Computed values

r²SCAN+rVV10 run on Ag18Bi5WSe18 (space group P3, trigonal) finished: bulk modulus B = 38 GPa
r2SCAN run on Gd2SCl4 (space group C2/c, monoclinic) finished: E_form = -2.55 eV atom⁻¹